interstitial Li in amorphous Zr2Al2O7, charge state +1, averaged over the lowest-energy site in each cell by DFT-r2SCAN (remark: this method missed its lab check; a learned potential made the glass) -> nearest-neighbour distance from Li 1.89 Å
Li atom dissolved interstitially in amorphous SiOCN with 11% H content, charge state 0, averaged over the lowest-energy site in each cell by DFT-r2SCAN (remark: this method missed its lab check; the glass is a bond-switching model; charge or spin leaves the guest in some cells) -> nearest-neighbour distance from Li 1.88 Å
Li_i in a-SiCN:H ([H] = 39 at.%), charge state +1, averaged over the lowest-energy site in each cell by DFT-r2SCAN (remark: this method missed its lab check; the glass is a bond-switching model) -> nearest-neighbour distance from Li 2.00 Å
borosilicate glass with 4 B per 15 Si and one extra Li atom, charge state 0, averaged over the lowest-energy site in each cell by DFT-r2SCAN (remark: this method missed its lab check; the glass is a bond-switching model; charge or spin leaves the guest in some cells) -> nearest-neighbour distance from Li 1.90 Å
interstitial Li in amorphous Y2Si2O7, charge state +1, averaged over the lowest-energy site in each cell by DFT-r2SCAN (remark: this method missed its lab check; a learned potential made the glass) -> nearest-neighbour distance from Li 1.87 Å
an extra Li atom in organosilicate glass (SiCOH) with two methyl groups to three Si, charge +1, mean over cells' lowest sites by DFT-r2SCAN (remark: this method missed its lab check; the glass is a bond-switching model) -> nearest-neighbour distance from Li 1.96 Å
hexagonal GaN [P6_3mc], interstitial lithium at an a-type threading edge dislocation (TED), Burgers vector 1/3⟨11-20⟩, line along [0001], glide plane (1-100), core structure: 5/7 ring, one defect per 10.4 Å of line by DFT-r2SCAN -> nearest-neighbor distance of Li in bulk, q = +1 1.95 Å, Löwdin atomic charge on Li in the bulk (q = +1) 0.83 e